DFT results

Compound & Symmetry & System & Theory & Result \\
\hline
Cu2FeSnS4 & Fmm2, No. 42 & - & r2SCAN+rVV10 & maximum local spin moment 3.200 μ_B \\
Mn2VPO7 & Cm, No. 8 & - & PBE & maximum local spin moment 3.900 μ_B; ΔH_mix relative to Mn2V2O7 (C2/m) and Mn2P2O7 (C2/m) -16.32 meV per atom \\
Mn2ZrSnO6 & R3, No. 146 & - & PBEsol & maximum local spin moment 4.324 μ_B \\
hexagonal Gd2O3 & P-3m1 & (0001) surface, 11.7 Å film & PBEsol & maximum local spin moment 6.761 μ_B \\
B3AlP4 & P-4m2, No. 115 & neutral P monovacancy (next to 2 B), supercell size: 32 atoms & PBEsol & maximum local spin moment 0.067 μ_B \\
MnBi2Te4 & R-3m, No. 166 & freestanding sheet, 2 ML & LDA (VWN) & maximum local spin moment 4.236 μ_B \\
InGaSe2 & - & Pb substituting for In in a sheet, 1 in 9 & HSE06 & maximum local spin moment 0.207 μ_B \\
CdAlCrS4 & Imma, No. 74 & - & HSE06 & maximum local spin moment 2.864 μ_B \\